First-principles data

Q: What does r2SCAN+D3(BJ) give for BiSb3S3 [R-3m, #166] ((0001) in-plane biaxial strain of +2%, no out-of-plane cell relaxation)?
A: The theoretical electronic band gap is 0.00 eV.

Q: What does EAM (force field) give for Ag2Cu4Pt [Imm2, #44] (+3.6% uniaxial strain parallel to [100]) (remark: doubtful: it relaxed to a cell whose proportions differ from the given one's by over 8%)?
A: The applied uniaxial stress (σ > 0 for tension) is 1.226 GPa.

Q: What does HLE16 give for Sc2TiVO6 [R3, #146] (remark: not the ground state)?
A: The theoretical electronic band gap is 0.50 eV.

Task: estimate the WC result for SrZrSbPO8 [Cm] (remark: doubtful: it includes the strain energy of another functional's geometry).
Answer: ΔHf -2.38 eV per atom